Simulation summary

1. Eu2IrGa (space group Amm2, #38): r2SCAN formation energy from the elements -0.57 eV atom⁻¹
2. CaYRh2O6 (space group Amm2, #38): r2SCAN formation energy from the elements -2.17 eV atom⁻¹
3. LiMn2O3 (space group Immm, #71): r2SCAN formation energy from the elements -2.07 eV atom⁻¹
4. Ba9P4Br6 (space group C2/m, #12): r2SCAN formation energy from the elements -1.93 eV atom⁻¹
5. CoICl (space group Cc): r2SCAN formation energy from the elements -0.64 eV atom⁻¹
6. K2AgCuO4 (space group Cmmm, #65): r2SCAN+rVV10 formation energy from the elements -0.99 eV atom⁻¹
7. Mg2(PO4)F (space group I41/amd, #141): r2SCAN+U formation energy from the elements -3.12 eV atom⁻¹
8. BaAlSnBi (space group I4/mmm, #139): r2SCAN formation energy from the elements -0.53 eV atom⁻¹